Computed values

HfO2/nitrided SiO2/Si(001), Si dangling bond (backed by two Si and one O) with added F (charge 0; 0.2 Å into the amorphous SiO2 from the Si/SiO2 interface at the channel's lower face; nearest its centre are F at 0.8 Å, Si at 0.8 Å and O at 2.0 Å) in a stack by PBEsol on HSE06 geometries (remark: atoms' shifts narrowly missed their lab check; one small model of the interface) → defect-induced initial-state Si 2p CLS of a single atom at 3.8 Å from the centre of the defect 0.04 eV, defect-induced initial-state Si 2p CLS of a single atom at 3.9 Å from the centre of the defect 0.03 eV, defect-induced initial-state O 1s CLS of a single atom at 4.0 Å from the centre of the defect 0.00 eV, defect-induced initial-state Si 2p CLS of a single atom at 4.0 Å from the centre of the defect -0.03 eV, defect-induced initial-state O 1s CLS of a single atom at 4.1 Å from the centre of the defect -0.05 eV, defect-induced initial-state Si 2p binding-energy shift averaged over 4 atoms 4.3 Å from the defect center 0.01 eV
SiO2-on-Si(001) system compressed by 1.5% along both in-plane axes, Si dangling bond (backed by three Si) (charge -1; 0.5 Å into the Si from the interface; nearest its centre are Si at 0.0 Å, Si at 2.4 Å and Si at 2.4 Å) in a stack by PBEsol on HSE06 geometries (remark: atoms' shifts narrowly missed their lab check; one small model of the interface) → defect-induced initial-state Si 2p CLS of a single atom at 0.0 Å from the centre of the defect -1.00 eV, defect-induced Si 2p XPS binding energy shift in the initial-state approximation, averaged over the 2 atoms forming the lower-valued of 2 sets located 2.4 Å from the center of the defect -0.51 eV, defect-induced chemical shift of the silicon 2p binding energy (initial state, one atom, higher-valued of 2 environments at 2.4 Å from the defect centre) -0.45 eV, defect-induced initial-state O 1s CLS of a single atom at 3.1 Å from the centre of the defect -0.30 eV, defect-induced initial-state O 1s CLS of a single atom at 3.3 Å from the centre of the defect -0.48 eV, defect-induced initial-state O 1s CLS of a single atom at 3.5 Å from the centre of the defect -0.31 eV